formula; symmetry; method; result
Mg₂Pd₄Pt₃; #12; r2SCAN meta-GGA; "plasma energy ħω_p 3.07 eV; root mean square (RMS) electron velocity on the Fermi surface 2.57 ×10⁵ m/s; ρ0λ product 16.5 ×10⁻¹⁶ Ω m²; lowest Drude plasma frequency 2.73 eV; highest plasma frequency ωp in any direction 3.55 eV; resistivity–mean free path product along the best axis 13.7 ×10⁻¹⁶ Ω m²"
TmNiGe₃; #65; r2SCAN meta-GGA; worst-axis resistivity scaling figure of merit ρ0 × λ 51.6 ×10⁻¹⁶ Ω m²
Rb₂CeU₃O₁₂; #166; r2SCAN meta-GGA; "in-plane (ab) hole effective mass 3.3 m_e; hole effective mass along the c axis 9.3 m_e"
Mg₂Rh₉Zn; #123; r2SCAN meta-GGA; "ε2 at 0.5 eV excluding the intraband (Drude) term 112; ε2 at 0.75 eV excluding the intraband (Drude) term 76; ε2 at 1 eV excluding the intraband (Drude) term 67; ε2 at 1.25 eV excluding the intraband (Drude) term 70; ε2 at 1.5 eV excluding the intraband (Drude) term 52; ε2 at 2 eV excluding the intraband (Drude) term 21"